monoclinic HfO₂, Sn-on-Hf substitution neighboring a C-on-O substitution, q = -2, 4-fold coordinated O site, host O–Hf bond lengths 2.14–2.25 Å by r2SCAN (remark: such values missed their lab check) → O 1s binding energy shift from the defect-free crystal in the initial-state approximation, for one atom 2.4 Å from the defect centre (lower value of 2 site types at this distance) -0.60 eV, O 1s BE shift vs. defect-free bulk in the initial-state approximation (single atom 2.4 Å from the defect centre, higher-valued of 2 environments at this distance) -0.39 eV, initial-state shift in O 1s core-electron binding energy (ΔCEBE) from its perfect-crystal value, for a single atom 2.5 Å from the defect center -1.06 eV, initial-state shift in O 1s core-electron binding energy (ΔCEBE) from its perfect-crystal value, for a single atom 2.7 Å from the defect center -0.32 eV, initial-state shift in O 1s core-electron binding energy (ΔCEBE) from its perfect-crystal value, for a single atom 2.8 Å from the defect center -0.43 eV, initial-state shift in O 1s core-electron binding energy (ΔCEBE) from its perfect-crystal value, for a single atom 3.1 Å from the defect center -0.25 eV
rutile TiO2 in P42/mnm, interstitial H next to interstitial H, charge +2 by r2SCAN (remark: such values missed their lab check) → initial-state shift in O 1s core-electron binding energy (ΔCEBE) from its perfect-crystal value, for a single atom 0.9 Å from the defect center 0.71 eV, initial-state shift in O 1s core-electron binding energy (ΔCEBE) from its perfect-crystal value, for a single atom 2.1 Å from the defect center 0.82 eV, initial-state shift in O 1s core-electron binding energy (ΔCEBE) from its perfect-crystal value, for a single atom 2.2 Å from the defect center 0.05 eV, initial-state shift in O 1s core-electron binding energy (ΔCEBE) from its perfect-crystal value, for a single atom 2.3 Å from the defect center -0.03 eV, initial-state shift in O 1s core-electron binding energy (ΔCEBE) from its perfect-crystal value, for a single atom 2.6 Å from the defect center -0.06 eV, initial-state shift in O 1s core-electron binding energy (ΔCEBE) from its perfect-crystal value, for a single atom 2.8 Å from the defect center 0.15 eV
alpha-quartz GeO₂, Al-on-Ge substitution, q = -1 by r2SCAN (remark: such values missed their lab check) → initial-state shift in O 1s core-electron binding energy (ΔCEBE) from its perfect-crystal value, for a single atom 4.1 Å from the defect center -0.66 eV
HfZrO4 in Pc, Y on Hf's site next to a vacancy of O, polar orthorhombic phase, Hf and Zr in alternate (001) planes, charge +1, on the O site with 2 Hf at 2.04 to 2.13 Å and 1 Zr at 2.17 Å by r2SCAN (remark: such values missed their lab check) → initial-state shift in O 1s core-electron binding energy (ΔCEBE) from its perfect-crystal value, for a single atom 2.2 Å from the defect center 0.12 eV, initial-state shift in O 1s core-electron binding energy (ΔCEBE) from its perfect-crystal value, for a single atom 2.4 Å from the defect center 0.05 eV, O 1s binding energy shift from the defect-free crystal in the initial-state approximation, for one atom 2.5 Å from the defect centre (lower value of 2 site types at this distance) -0.10 eV, O 1s BE shift vs. defect-free bulk in the initial-state approximation (single atom 2.5 Å from the defect centre, higher-valued of 2 environments at this distance) 0.51 eV, initial-state shift in O 1s core-electron binding energy (ΔCEBE) from its perfect-crystal value, for a single atom 2.7 Å from the defect center -0.09 eV, initial-state shift in O 1s core-electron binding energy (ΔCEBE) from its perfect-crystal value, for a single atom 2.9 Å from the defect center -0.15 eV
InGaZnO₄ in P2/m, Ti-on-Ga substitution, ordered rows of gallium and zinc, defect charge +1 by r2SCAN (remark: such values missed their lab check) → initial-state shift in O 1s core-electron binding energy (ΔCEBE) from its perfect-crystal value, for a single atom 1.8 Å from the defect center 0.67 eV, O 1s binding energy shift from the defect-free crystal in the initial-state approximation, for one atom 1.9 Å from the defect centre (lower value of 2 site types at this distance) 0.51 eV, mean O 1s BE shift vs. defect-free bulk in the initial-state approximation (2 atoms 1.9 Å from the defect centre, higher-valued of 2 groups at this distance) 0.65 eV, initial-state shift in O 1s core-electron binding energy (ΔCEBE) from its perfect-crystal value, for a single atom 2.2 Å from the defect center 0.64 eV, initial-state O 1s core-level shift (CLS) in binding energy vs. pristine bulk, mean over 2 atoms 3.9 Å from the defect centre 0.49 eV
bixbyite In₂O₃ in Ia-3, Be-on-In substitution, q = -1, 6-fold coordinated In site, host In–O bond lengths 2.13–2.23 Å by r2SCAN (remark: such values missed their lab check) → initial-state shift in O 1s core-electron binding energy (ΔCEBE) from its perfect-crystal value, for a single atom 4.7 Å from the defect center -0.47 eV
alpha-Al2O3 in R-3c, Cl on O's site next to interstitial H, charge 0 by r2SCAN (remark: such values missed their lab check) → initial-state O 1s core-level shift (CLS) in binding energy vs. pristine bulk, mean over 2 atoms 3.5 Å from the defect centre -0.29 eV, initial-state shift in O 1s core-electron binding energy (ΔCEBE) from its perfect-crystal value, for a single atom 3.7 Å from the defect center 0.27 eV, initial-state shift in O 1s core-electron binding energy (ΔCEBE) from its perfect-crystal value, for a single atom 4.6 Å from the defect center 0.22 eV, initial-state shift in O 1s core-electron binding energy (ΔCEBE) from its perfect-crystal value, for a single atom 5.4 Å from the defect center 0.32 eV
β-Ga2O3 in C2/m, N on O's site next to a vacancy of O, charge -1, on the O site with 3 Ga at 1.84 to 1.94 Å and the O site with 4 Ga at 1.87 to 2.07 Å by r2SCAN (remark: such values missed their lab check) → initial-state shift in O 1s core-electron binding energy (ΔCEBE) from its perfect-crystal value, for a single atom 2.4 Å from the defect center -0.44 eV, O 1s binding energy shift from the defect-free crystal in the initial-state approximation, for one atom 2.5 Å from the defect centre (lower value of 2 site types at this distance) -0.53 eV, O 1s BE shift vs. defect-free bulk in the initial-state approximation (single atom 2.5 Å from the defect centre, higher-valued of 2 environments at this distance) -0.34 eV, initial-state shift in O 1s core-electron binding energy (ΔCEBE) from its perfect-crystal value, for a single atom 3.0 Å from the defect center -0.05 eV, initial-state shift in O 1s core-electron binding energy (ΔCEBE) from its perfect-crystal value, for a single atom 3.1 Å from the defect center -0.45 eV, initial-state shift in O 1s core-electron binding energy (ΔCEBE) from its perfect-crystal value, for a single atom 3.3 Å from the defect center -0.54 eV
rutile SnO₂, Zn-on-Sn substitution neighboring a F-on-O substitution, q = -1 by r2SCAN (remark: such values missed their lab check) → initial-state O 1s core-level shift (CLS) in binding energy vs. pristine bulk, mean over 2 atoms 3.9 Å from the defect centre -0.13 eV, initial-state shift in O 1s core-electron binding energy (ΔCEBE) from its perfect-crystal value, for a single atom 4.0 Å from the defect center -0.22 eV
ZnO, Zn monovacancy neighboring a Ga-on-Zn substitution, q = -1 by r2SCAN (remark: such values missed their lab check) → initial-state shift in O 1s core-electron binding energy (ΔCEBE) from its perfect-crystal value, for a single atom 1.3 Å from the defect center -0.80 eV, initial-state shift in O 1s core-electron binding energy (ΔCEBE) from its perfect-crystal value, for a single atom 2.1 Å from the defect center 0.21 eV, initial-state O 1s core-level shift (CLS) in binding energy vs. pristine bulk, mean over 2 atoms 2.7 Å from the defect centre -1.52 eV, initial-state O 1s core-level shift (CLS) in binding energy vs. pristine bulk, mean over 2 atoms 3.1 Å from the defect centre 0.24 eV, initial-state shift in O 1s core-electron binding energy (ΔCEBE) from its perfect-crystal value, for a single atom 3.7 Å from the defect center -1.51 eV
cubic Y₂O₃, native O interstitial, q = +2 by r2SCAN (remark: such values missed their lab check) → initial-state shift in O 1s core-electron binding energy (ΔCEBE) from its perfect-crystal value, for a single atom 3.3 Å from the defect center 0.57 eV, O 1s binding energy shift from the defect-free crystal in the initial-state approximation, for one atom 3.5 Å from the defect centre (lower value of 2 site types at this distance) 0.46 eV, O 1s BE shift vs. defect-free bulk in the initial-state approximation (single atom 3.5 Å from the defect centre, higher-valued of 2 environments at this distance) 0.54 eV, initial-state shift in O 1s core-electron binding energy (ΔCEBE) from its perfect-crystal value, for a single atom 3.6 Å from the defect center 0.53 eV, initial-state shift in O 1s core-electron binding energy (ΔCEBE) from its perfect-crystal value, for a single atom 3.8 Å from the defect center 0.79 eV
monoclinic ZrO₂ in P2₁/c, Cd-on-Zr substitution, q = 0 by r2SCAN (remark: such values missed their lab check) → initial-state O 1s core-level shift (CLS) in binding energy vs. pristine bulk, mean over 2 atoms 3.6 Å from the defect centre -0.06 eV, initial-state shift in O 1s core-electron binding energy (ΔCEBE) from its perfect-crystal value, for a single atom 4.5 Å from the defect center 2.88 eV
low quartz (SiO₂), F-on-O substitution, q = +1 by r2SCAN (remark: such values missed their lab check) → initial-state O 1s core-level binding energy shift relative to the pristine crystal, averaged over 3 atoms at 2.6 Å from the defect center (lower value of 2 inequivalent site types at that distance) 1.47 eV, mean O 1s BE shift vs. defect-free bulk in the initial-state approximation (3 atoms 2.6 Å from the defect centre, higher-valued of 2 groups at this distance) 1.53 eV, initial-state shift in O 1s core-electron binding energy (ΔCEBE) from its perfect-crystal value, for a single atom 3.4 Å from the defect center 0.75 eV, initial-state O 1s core-level binding energy shift relative to the pristine crystal, averaged over 2 atoms at 3.5 Å from the defect center (lower value of 2 inequivalent site types at that distance) 0.68 eV, mean O 1s BE shift vs. defect-free bulk in the initial-state approximation (2 atoms 3.5 Å from the defect centre, higher-valued of 2 groups at this distance) 0.79 eV, initial-state shift in O 1s core-electron binding energy (ΔCEBE) from its perfect-crystal value, for a single atom 3.6 Å from the defect center 0.67 eV
hexagonal La2O3 in P-3m1, interstitial H, charge +1 by r2SCAN (remark: such values missed their lab check) → initial-state shift in O 1s core-electron binding energy (ΔCEBE) from its perfect-crystal value, for a single atom 1.0 Å from the defect center 1.93 eV, initial-state shift in O 1s core-electron binding energy (ΔCEBE) from its perfect-crystal value, for a single atom 2.0 Å from the defect center 0.28 eV, initial-state O 1s core-level shift (CLS) in binding energy vs. pristine bulk, mean over 2 atoms 2.9 Å from the defect centre 0.13 eV, initial-state O 1s core-level shift (CLS) in binding energy vs. pristine bulk, mean over 2 atoms 3.5 Å from the defect centre 0.14 eV, initial-state O 1s core-level shift (CLS) in binding energy vs. pristine bulk, mean over 2 atoms 3.6 Å from the defect centre 0.12 eV, initial-state shift in O 1s core-electron binding energy (ΔCEBE) from its perfect-crystal value, for a single atom 3.9 Å from the defect center 0.17 eV
hafnon (HfSiO₄), H interstitial defect neighboring a H interstitial defect, q = -2 by r2SCAN (remark: such values missed their lab check) → initial-state O 1s core-level shift (CLS) in binding energy vs. pristine bulk, mean over 2 atoms 1.9 Å from the defect centre -1.39 eV, initial-state O 1s core-level shift (CLS) in binding energy vs. pristine bulk, mean over 2 atoms 2.5 Å from the defect centre -0.92 eV, initial-state O 1s core-level shift (CLS) in binding energy vs. pristine bulk, mean over 2 atoms 2.6 Å from the defect centre -1.23 eV, initial-state O 1s core-level shift (CLS) in binding energy vs. pristine bulk, mean over 2 atoms 3.1 Å from the defect centre -0.77 eV, initial-state O 1s core-level shift (CLS) in binding energy vs. pristine bulk, mean over 2 atoms 3.2 Å from the defect centre -0.71 eV
α-BeO, O monovacancy neighboring an O monovacancy, q = 0 by r2SCAN (remark: such values missed their lab check) → initial-state O 1s core-level shift (CLS) in binding energy vs. pristine bulk, mean over 2 atoms 2.3 Å from the defect centre 0.08 eV, initial-state shift in O 1s core-electron binding energy (ΔCEBE) from its perfect-crystal value, for a single atom 3.3 Å from the defect center -0.05 eV, initial-state shift in O 1s core-electron binding energy (ΔCEBE) from its perfect-crystal value, for a single atom 3.4 Å from the defect center 0.08 eV, initial-state shift in O 1s core-electron binding energy (ΔCEBE) from its perfect-crystal value, for a single atom 3.5 Å from the defect center 0.02 eV, initial-state O 1s core-level shift (CLS) in binding energy vs. pristine bulk, mean over 4 atoms 3.9 Å from the defect centre 0.06 eV